Calculated properties

With ωB97M-V/SMD//B3LYP-D4, we obtain for the fourth intermediate in the aqueous cleavage of the Si-Si bond of SiH(NH2)2-SiH3 (a cluster model of silicon-rich nitride) by water (3 further explicit waters, in pure water, associative path; at this point: with the bond broken and a new group on the center) an intrinsic atomic orbital charge on the central Si of 1.58 e and an intrinsic atomic orbital charge on the leaving Si of -0.29 e.
Calculations on the third transition state in the aqueous cleavage of the Si-Si bond of Si(OH)-Si at a corner of a ten-atom cage cut from silicon and capped with H, as on a (111) face (a cluster model of silicon) by HF2⁻ with NH4⁺ (3 further explicit waters, etchant at 1 mol/L, its parts already together, associative path; at this point: 2 H transfers) with ωB97M-V/SMD//B3LYP-D4 yield an intrinsic atomic orbital charge on the central Si of 1.13 e and an intrinsic atomic orbital charge on the leaving Si of -0.15 e.
Calculations on the third intermediate in the aqueous cleavage of the Si-Si bond of SiH3-SiH3 (a cluster model of silicon) by F⁻ (2 further explicit waters, etchant at 1 mol/L, associative path; at this point: with the bond broken and a new group on the center) with ωB97M-V/SMD//B3LYP-D4 yield an intrinsic atomic orbital charge on the central Si of 1.06 e and an intrinsic atomic orbital charge on the leaving Si of -0.30 e.
With ωB97M-V/SMD//B3LYP-D4, we obtain for TS3, NH3-assisted Si-Ge hydrolysis of SiH2(OH)-GeH3 (SiGe cluster), aq. (3 further explicit waters, etchant at 1 mol/L, associative path; at this point: H transfer) an intrinsic atomic orbital charge on the central Si of 1.34 e and an intrinsic atomic orbital charge on the leaving Ge of -0.09 e.
With ωB97M-V/SMD//B3LYP-D4, we obtain for the second transition state for hydrolysis of the Si–Ge bond in the SiGe cluster model SiH2(GeH3)-GeH3 in water (4 further explicit waters, in pure water, direct path with no adduct; at this point: 2 H transfers) an intrinsic atomic orbital charge on the central Si of 0.88 e and an intrinsic atomic orbital charge on the leaving Ge of -0.12 e.
With ωB97M-V/SMD//B3LYP-D4, we obtain for the third TS in the aqueous-phase cleavage of the Si-Ge bond of SiH3-GeH3 (a cluster model of SiGe) by OH⁻ anion with N(CH3)4⁺ cation (3 further explicit waters, etchant at 1 mol/L, its parts already together, associative path; at this point: H transfer) an intrinsic atomic orbital charge on the central Si of 0.99 e and an intrinsic atomic orbital charge on the leaving Ge of -0.12 e.